First-principles data

crystal	case	functional	remark	calculated energy gap change attributable purely to doping-induced lattice strain [eV]
bismuth-doped diamond (Fd-3m, 3.12% of C sites substituted, 5.5×10²¹ cm⁻³)	periodic dopants in charge state q = 0, undoped lattice parameters from r2SCAN	r2SCAN	not checked against measurements	-0.273
Sn-doped GaAs (F-43m, 3.4×10²⁰ cm⁻³, 1.56% of As sites substituted)	periodic dopants in charge state q = 0, undoped lattice parameters from r2SCAN	r2SCAN	not checked against measurements	-0.034